Simulation summary

Compound  System  Theory  Remark  Result
hydroxylated (101) surface of α-cristobalite SiO₂, 4.9 OH nm⁻², all single silanols  reaction O-AlEt2* + H2O → O-AlEt(OH)* + C2H6 (co-reactant's ligand exchange; following O-H* + AlEt3 → O-AlEt2* + C2H6; the grafted Al is bonded to one O and one OH of the surface), 1.63 nm² surface cell  transition-state theory on HSE06-D3(BJ)//r2SCAN+rVV10  r2SCAN+rVV10 missed its lab check on barriers  log10(k/s⁻¹) from the adsorbed state at 400 °C 7.2
H-covered Si(001)-2×1, strained by +3.0% in its plane  reaction Si2H6(g) + H* → SiH3* + SiH4(g) (exchange with a surface group; the molecule's Si atom gives one of its own H atoms to the leaving group, and takes the surface's) at a surface Si atom, 2.51 nm² cell  transition-state theory on ωB97M-V//r2SCAN+rVV10  not checked against measurements  log10(k/s⁻¹) from the adsorbed state at 800 °C 4.3; log10(k/s⁻¹) from the adsorbed state at 1000 °C 5.6
H-terminated Si(001)-(2×1) except at the reaction site  reaction Si2H6(g) → Si2H5* + H* (dissociative adsorption; Si2H5 goes to the Ge atom and H to the Si atom) at the two atoms of one dimer (bare Si and bare Ge), 2.36 nm² surface cell  transition-state theory on ωB97M-V//r2SCAN+rVV10 with a CCSD(T) cluster correction  r2SCAN+rVV10 missed its lab check on barriers  log10(k/s⁻¹) from the adsorbed state at 800 °C 10.8; log10(k/s⁻¹) from the adsorbed state at 1000 °C 11.0